Crystal; Symmetry; lab value; Method; Remark; ΔEf [eV atom⁻¹]
TaSi3C2Ge2; No. 8; -; DFT (PBE); doubtful: it includes the strain energy of another functional's geometry; 0.1
TlO4I; F-43m; -; DFT (r2SCAN); -; -0.1
CdGeN2; P3m1; -; DFT (PBE); -; 0.4
NbRu3O8; No. 65; -; DFT (PBE); -; -1.5
Rh5B4; No. 194; -; RPBE; doubtful: it includes the strain energy of another functional's geometry; -0.4
ordered BiTa0.5Nb0.5O4; No. 6; -; revTPSS; doubtful: it includes the strain energy of another functional's geometry; -1.9
ordered Si0.375Ge0.625; No. 25; -; PET-OMat-S (machine-learned potential); -; 0.0
FeTe2; No. 164; FeTe2 (Pnnm): formation enthalpy -17.2 kcal/mol (298 K); DFT (LDA); not the ground state; 0.0
Sb2POI; P4/nmm; -; DFT (LDA); -; -0.7
CuBeCl4; P-4m2; -; DFT (r2SCAN); doubtful: it includes the strain energy of another functional's geometry; -1.1
β-V2H; No. 12; -; vdW-DF-cx; doubtful: it includes the strain energy of another functional's geometry; -0.2
Ge3HfO8; No. 12; -; DFT (LDA); doubtful: it includes the strain energy of another functional's geometry; -2.4
Li2AgNbO4; P-6m2; -; DFT (PBE); doubtful: it includes the strain energy of another functional's geometry; -1.6
TiVCo2Si2; No. 11; -; DFT (PBE); -; -0.7
MnIr2Au; No. 25; -; DFT (PBE); not the ground state; 0.1
NaLaHf2O6; No. 38; -; DFT (PBE); doubtful: it includes the strain energy of another functional's geometry; -3.2